r²SCAN predicts that Pd₅Pt₃ (space group R3̄m) has an interband ε2 (0.5 eV) of 112, an interband ε2 (0.75 eV) of 63, an interband ε2 (1 eV) of 48, an interband ε2 (1.25 eV) of 38, an interband ε2 (1.5 eV) of 28 and an interband ε2 (2 eV) of 18.

r²SCAN predicts that Mg3AgZn8 (space group P3m1) has an interband ε2 (0.5 eV) of 62, an interband ε2 (0.75 eV) of 54, an interband ε2 (1 eV) of 65, an interband ε2 (1.25 eV) of 55, an interband ε2 (1.5 eV) of 49 and an interband ε2 (2 eV) of 39.

r²SCAN gives ordered Ni₂Ge₀.₅Si₀.₅ (space group Pnma) an interband ε2 (3 eV) of 12 and an interband ε2 (5 eV) of 10.

r²SCAN predicts that Ni₅AlP (space group P4/mmm) has an interband ε2 (0.5 eV) of 21, an interband ε2 (0.75 eV) of 41, an interband ε2 (1 eV) of 70, an interband ε2 (1.25 eV) of 56, an interband ε2 (1.5 eV) of 44 and an interband ε2 (2 eV) of 20.

r²SCAN gives CrNi2Si3 (space group Pmc21) an interband ε2 (0.5 eV) of 16, an interband ε2 (0.75 eV) of 9.7, an interband ε2 (1 eV) of 13, an interband ε2 (1.25 eV) of 24, an interband ε2 (1.5 eV) of 20 and an interband ε2 (2 eV) of 17.

r²SCAN predicts that Y₃CuAl₂ (space group P4/mmm) has an interband ε2 (0.5 eV) of 31, an interband ε2 (0.75 eV) of 23, an interband ε2 (1 eV) of 25, an interband ε2 (1.25 eV) of 26, an interband ε2 (1.5 eV) of 23 and an interband ε2 (2 eV) of 23.

r²SCAN gives Pt₂Cu₅Au₂ (space group C2/m) an interband ε2 (3 eV) of 9.9 and an interband ε2 (5 eV) of 6.0.

r²SCAN predicts that Pd2PbBi (space group Cm) has an interband ε2 (0.5 eV) of 118, an interband ε2 (0.75 eV) of 76, an interband ε2 (1 eV) of 54, an interband ε2 (1.25 eV) of 40, an interband ε2 (1.5 eV) of 34 and an interband ε2 (2 eV) of 24.

r²SCAN gives Y6Ag5Au (space group Cmmm) an interband ε2 (3 eV) of 5.4 and an interband ε2 (5 eV) of 5.5.

r²SCAN gives YIn₂Ga (space group P4/mmm) an interband ε2 (3 eV) of 11 and an interband ε2 (5 eV) of 7.1.

r²SCAN gives Ni₃Sb₂Se₂ (space group C2/m) an interband ε2 (3 eV) of 12 and an interband ε2 (5 eV) of 8.7.

r²SCAN gives Co5Rh (space group Cmmm) an interband ε2 (0.5 eV) of 68, an interband ε2 (0.75 eV) of 39, an interband ε2 (1 eV) of 31, an interband ε2 (1.25 eV) of 30, an interband ε2 (1.5 eV) of 28 and an interband ε2 (2 eV) of 26.

r²SCAN gives Ca₂PdZn₄Ge₃ (space group P4̄m2) an interband ε2 (3 eV) of 20 and an interband ε2 (5 eV) of 7.9.

r²SCAN gives ScInGa2 (space group P4/mmm) an interband ε2 (0.5 eV) of 33, an interband ε2 (0.75 eV) of 14, an interband ε2 (1 eV) of 26, an interband ε2 (1.25 eV) of 40, an interband ε2 (1.5 eV) of 41 and an interband ε2 (2 eV) of 34.

r²SCAN predicts that La₂Pd₃AuZn₄ (space group P4̄m2) has an interband ε2 (0.5 eV) of 81, an interband ε2 (0.75 eV) of 52, an interband ε2 (1 eV) of 37, an interband ε2 (1.25 eV) of 25, an interband ε2 (1.5 eV) of 15 and an interband ε2 (2 eV) of 14.

r²SCAN predicts that ScAu4ZnAl2 (space group R-3m) has an interband ε2 (0.5 eV) of 91, an interband ε2 (0.75 eV) of 66, an interband ε2 (1 eV) of 48, an interband ε2 (1.25 eV) of 28, an interband ε2 (1.5 eV) of 20 and an interband ε2 (2 eV) of 15.

r²SCAN predicts that HfNiPd (space group Amm2) has an interband ε2 (0.5 eV) of 43, an interband ε2 (0.75 eV) of 29, an interband ε2 (1 eV) of 22, an interband ε2 (1.25 eV) of 21, an interband ε2 (1.5 eV) of 25 and an interband ε2 (2 eV) of 20.

r²SCAN predicts that Ca₉In₄H (space group I4/m) has an interband ε2 (0.5 eV) of 33, an interband ε2 (0.75 eV) of 24, an interband ε2 (1 eV) of 33, an interband ε2 (1.25 eV) of 26, an interband ε2 (1.5 eV) of 20 and an interband ε2 (2 eV) of 13.

r²SCAN gives ScCu₂ (space group I4/mmm) an interband ε2 (0.5 eV) of 13, an interband ε2 (0.75 eV) of 11, an interband ε2 (1 eV) of 16, an interband ε2 (1.25 eV) of 19, an interband ε2 (1.5 eV) of 14 and an interband ε2 (2 eV) of 15.

r²SCAN gives Mg2Rh3Sn (space group Cmmm) an interband ε2 (3 eV) of 9.6 and an interband ε2 (5 eV) of 8.1.

r²SCAN predicts that Mg₃Ag₄In₂Ga₂ (space group P3̄m1) has an interband ε2 (0.5 eV) of 104, an interband ε2 (0.75 eV) of 63, an interband ε2 (1 eV) of 45, an interband ε2 (1.25 eV) of 30, an interband ε2 (1.5 eV) of 18 and an interband ε2 (2 eV) of 14.

r²SCAN gives Ti₄GeN₃ (space group P6₃/mmc) an interband ε2 (0.5 eV) of 46, an interband ε2 (0.75 eV) of 50, an interband ε2 (1 eV) of 46, an interband ε2 (1.25 eV) of 39, an interband ε2 (1.5 eV) of 34 and an interband ε2 (2 eV) of 23.

r2SCAN+rVV10 gives La2YTe3 (space group Immm) an interband ε2 (0.5 eV) of 13, an interband ε2 (0.75 eV) of 4.3, an interband ε2 (1 eV) of 2.8, an interband ε2 (1.25 eV) of 2.6, an interband ε2 (1.5 eV) of 3.0 and an interband ε2 (2 eV) of 3.5.

r²SCAN predicts that CaNi₃As₂ (space group C2/m) has an interband ε2 (0.5 eV) of 85, an interband ε2 (0.75 eV) of 51, an interband ε2 (1 eV) of 29, an interband ε2 (1.25 eV) of 16, an interband ε2 (1.5 eV) of 14 and an interband ε2 (2 eV) of 13.